Calculated properties

When a manganese-on-aluminum substitution in zincblende aluminium arsenide (F4̄3m, No. 216) (most favourable atomic arrangement for each defect charge) is calculated with r2SCAN (remark: not checked against measurements), the one third of the trace of the isotropic elastic dipole tensor, Tr(P)/3, in the -1 charge state with the Fermi energy at the valence-band edge (positive if the defect expands the lattice) is 2.1 eV.